Simulation summary

compound; symmetry; system; method; remark; result
Ti3Nb3Ge4; C2; Si substituting for Ge (site 1 of 3), 1 in 12; HSEsol; -; mean density of states in a window of roughly ±0.4 eV centred on EF 0.285 states/eV per atom
MgCo3Al2; P4/mmm, #123; (110)-oriented surface, 6.1 Å slab; LDA; -; "mean density of states in a window of roughly ±0.2 eV centred on EF 1.276 states/eV per atom; spin polarization P close to the Fermi level -48.97 %; largest single-site spin moment (m_max) 0.594 μB"
WMoS3Se; Imm2; -; GGA-PBEsol; -; "calculated largest Eg near the Fermi energy 0.655 eV; calculated highest occupied to lowest unoccupied eigenvalue gap 0.655 eV"
FeCr2Se4; C2/m; (110) surface, 17.0 Å film; GGA-PBEsol; doubtful: the average over energy may be far from the value at the Fermi level itself, and can even change the other way; mean density of states in a window of roughly ±0.2 eV centred on EF 0.694 states/eV per atom
Hf3S5Te; P31m, #157; -; r²SCAN; -; CBM effective mass 0.59 mₑ
americium(III) oxychloride; P4/nmm, #129; (100)-oriented surface, 3.9 Å slab; GGA-PBEsol; -; E_surf 0.43 J m⁻²
Hf3Ti2In3; P6_3/mcm, #193; neutral missing In atom, supercell size: 32 atoms, reference: pure elements; r²SCAN; -; formation energy 3.21 eV
ordered VSe0.75S0.25; Pm, #6; -; r²SCAN; -; calculated energy gap 0.00 eV
Sr2YSbO6; R-3; Hf substituting for Y, 25% Hf; r²SCAN; -; "lattice parameter a 5.860 angstrom; lattice parameter c 14.19 angstrom; doped-site bond distance d_avg, averaged over the 6 nearest neighbours 2.089 angstrom; per-atom volume change ΔV/V0 -0.219 %"
PtSeTe; C2/m; (010) surface, 8.0 Å film; r²SCAN; -; calculated energy gap 0.00 eV
Ag4Al5; P-1, #2; Ag-site Pd (site 1 of 2), 1/16 substitution; HSE06; -; mean density of states in a window of roughly ±0.4 eV centred on EF 0.276 states/eV per atom
Hf3TaFe4; P4/mmm, #123; neutral missing Hf atom (site 2 of 2), supercell size: 32 atoms, reference: pure elements; optB88-vdW; doubtful: it includes the strain energy of another functional's geometry; formation energy 3.71 eV
Ga5NAs4; Imm2; neutral As vacancy (site 2 of 2), 30-atom cell; LDA; -; mean density of states in a window of roughly ±0.4 eV centred on EF 0.116 states/eV per atom
ordered Ga0.375Al0.625As; Pm, #6; neutral missing Al atom (site 3 of 5), supercell size: 32 atoms, reference: pure elements; LDA; doubtful: it includes the strain energy of another functional's geometry; formation energy 4.07 eV
La3BiO; R-3m, #166; O-site H, 1/9 substitution; r²SCAN; -; substitution energy E_sub 5.29 eV
Ru2PdNi3GeSi2; Amm2; -; GGA-PBEsol; -; volume 12.2 Å³ per atom